Calculated properties

hydroxylated m-HfO₂(1̄11) with 2.3 terminal OH, 2.3 bridging OH and 2.3 H₂O per nm², surface O atom (bonded to H and Hf, and to Al of the adsorbate; level with the adsorbate-free surface's top heavy atom) beside the adsorbed product of the step O-H* + AlMe3 → O-AlMe2* + CH4, adsorbed at an areal density of 0.76/nm² by PBEsol ΔSCF on r2SCAN+rVV10 geometries (remark: its lab check passed, but had no case like this; the product may have lower forms) => core-level O 1s binding energy (from the vacuum level of the adsorbate-free surface, calibrated to one measured line) 536.67 eV, core-level O 1s binding-energy shift (relative to the substrate's own line) 1.79 eV
α-quartz SiO₂(0001) with a geminal silanol surface concentration of 9.7 × 10¹⁴ cm⁻², surface O atom (bonded to H and Si, and to S of the adsorbate; donating an H bond to O; 0.2 Å below the adsorbate-free surface's top heavy atom) beside adsorbed atomic S, adsorbed at an areal density of 0.70/nm² by HSE06 ΔSCF on r2SCAN+rVV10 geometries (remark: its lab check passed, but had no case like this; at best metastable, as a reacted form is lower) => core-level O 1s binding energy (from the vacuum level of the adsorbate-free surface, calibrated to one measured line) 539.42 eV, core-level O 1s binding-energy shift (relative to the substrate's own line) 1.44 eV